tetragonal SrCu$_{2}$SiS$_{4}$ (100) surface (I-42m), t$_{film}$ = 15.3 Å
functional: N12
ionization energy: 4.7 eV